{"compound": "ordered Ti0.5Hf0.5Si2", "space_group": "F222", "system": "using the TiTaSi4 cell parameters", "method": "PW91", "density of states within about 0.2 eV of the Fermi energy [states/eV per atom]": 0.333}
{"compound": "AlMo3", "space_group": "Immm", "system": "+4.5% [010]/[001] shear strain", "method": "DFT (r2SCAN)", "density of states within about 0.2 eV of the Fermi energy [states/eV per atom]": 0.716, "average v_F [10⁵ m/s]": 3.905, "strain energy [meV atom⁻¹]": 7.425, "shear stress component [GPa]": 3.388}
{"compound": "Co3Pt2W5", "space_group": "P4/mmm", "system": "+4.5% [001]/[100] shear strain", "method": "DFT (PBE)", "density of states within about 0.2 eV of the Fermi energy [states/eV per atom]": 0.685, "strain energy [meV atom⁻¹]": 15.98, "shear stress component [GPa]": 7.939}
{"compound": "BiO3Ru", "space_group": "P4mm", "method": "rev-vdW-DF2", "density of states within about 0.2 eV of the Fermi energy [states/eV per atom]": 0.504}
{"compound": "bcc Au", "method": "AM05", "density of states within about 0.2 eV of the Fermi energy [states/eV per atom]": 0.276, "average v_F [10⁵ m/s]": 14.32, "stiffness matrix element C11 [GPa]": 173.3, "stiffness matrix element C12 [GPa]": 174.3, "stiffness matrix element C44 [GPa]": 90.47}
{"compound": "GaMnPt", "space_group": "P6_3/mmc", "system": "(0001)-plane biaxial strain: -0.8%", "method": "optB86b-vdW", "density of states within about 0.2 eV of the Fermi energy [states/eV per atom]": 0.609, "spin polarization near the Fermi level [%]": -33.13, "highest spin magnetic moment among all atomic sites [μB]": 3.283, "strain energy [meV atom⁻¹]": 2.341, "average in-plane stress (tensile positive) [GPa]": -2.972}
{"compound": "PtFe", "space_group": "Pm-3m", "method": "DFT-LDA", "remark": "not the ground state", "density of states within about 0.2 eV of the Fermi energy [states/eV per atom]": 1.528, "average v_F [10⁵ m/s]": 2.905, "spin polarization near the Fermi level [%]": -80.83, "highest spin magnetic moment among all atomic sites [μB]": 2.850, "measured": "PtFe (chemically ordered): ordered moment 2.8 μB (for Fe, neutron diffraction)"}
{"compound": "Hf4N5Nb", "space_group": "I4/mmm", "system": "(001)-plane biaxial strain: +1.5%", "method": "DFT (PBEsol)", "density of states within about 0.2 eV of the Fermi energy [states/eV per atom]": 0.344, "strain energy [meV atom⁻¹]": 10.48, "average in-plane stress (tensile positive) [GPa]": 9.853}
{"compound": "BaCGeO", "space_group": "P3m1", "system": "using the PbGeCO cell parameters", "method": "DFT (PBEsol)", "density of states within about 0.2 eV of the Fermi energy [states/eV per atom]": 0.998, "average v_F [10⁵ m/s]": 2.215}
{"compound": "GaTi3", "space_group": "Fm-3m", "method": "DFT (r2SCAN)", "density of states within about 0.2 eV of the Fermi energy [states/eV per atom]": 0.782, "average v_F [10⁵ m/s]": 2.865, "spin polarization near the Fermi level [%]": -26.09, "highest spin magnetic moment among all atomic sites [μB]": 1.353}
{"compound": "CoSiTi", "space_group": "P-62m", "method": "DFT (PBE)", "density of states within about 0.2 eV of the Fermi energy [states/eV per atom]": 0.723}
{"compound": "TiPdNi2Si4", "space_group": "Pm", "method": "DFT-LDA", "density of states within about 0.2 eV of the Fermi energy [states/eV per atom]": 0.564}
{"compound": "GeSiSn", "space_group": "Imm2", "system": "+3% [100] uniaxial strain", "method": "DFT (PBEsol)", "remark": "doubtful", "density of states within about 0.2 eV of the Fermi energy [states/eV per atom]": 0.067}
{"compound": "ZrTiSi4", "space_group": "F222", "system": "+1.6% uniaxial strain along [010], other dimensions held", "method": "DFT (PBEsol)", "density of states within about 0.2 eV of the Fermi energy [states/eV per atom]": 0.363}
{"compound": "Fe4C", "space_group": "Pm-3m", "system": "on the lattice of Fe4N", "method": "DFT (r2SCAN)", "density of states within about 0.2 eV of the Fermi energy [states/eV per atom]": 0.677, "spin polarization near the Fermi level [%]": -64.48, "highest spin magnetic moment among all atomic sites [μB]": 3.148}
{"compound": "C2Nb2STa2Te", "space_group": "Pmm2", "system": "+1% [010] uniaxial strain", "method": "revPBE", "density of states within about 0.2 eV of the Fermi energy [states/eV per atom]": 0.363, "strain energy [meV atom⁻¹]": 1.250, "σ (uniaxial, tension positive) [GPa]": 2.700}
{"compound": "Ba2FeNbO6", "space_group": "P4/mmm", "method": "DFT (PBE)", "remark": "not the ground state", "density of states within about 0.2 eV of the Fermi energy [states/eV per atom]": 0.229, "spin polarization near the Fermi level [%]": -47.73, "highest spin magnetic moment among all atomic sites [μB]": 3.654}
{"compound": "Au3Ag2In2Sn2", "space_group": "Imm2", "system": "-2.25% biaxial strain in the (100) plane", "method": "TPSS", "density of states within about 0.2 eV of the Fermi energy [states/eV per atom]": 0.358}
{"compound": "O5TiW", "space_group": "Amm2", "method": "r2SCAN+rVV10", "density of states within about 0.2 eV of the Fermi energy [states/eV per atom]": 0.054}
{"compound": "CoNiSi4", "space_group": "R-3m", "system": "+2% biaxial strain in the (0001) plane", "method": "LDA (VWN)", "density of states within about 0.2 eV of the Fermi energy [states/eV per atom]": 0.199}
{"compound": "Zn5Sn", "space_group": "R32", "method": "DFT-LDA", "density of states within about 0.2 eV of the Fermi energy [states/eV per atom]": 0.266}
{"compound": "AlZn", "space_group": "Cmmm", "method": "DFT (PBE)", "density of states within about 0.2 eV of the Fermi energy [states/eV per atom]": 0.367, "average v_F [10⁵ m/s]": 13.44}
{"compound": "GeNiW", "space_group": "I4mm", "method": "PW91", "remark": "doubtful", "density of states within about 0.2 eV of the Fermi energy [states/eV per atom]": 0.245}
{"compound": "NbSnTe4", "space_group": "P3m1", "method": "revPBE", "density of states within about 0.2 eV of the Fermi energy [states/eV per atom]": 0.817}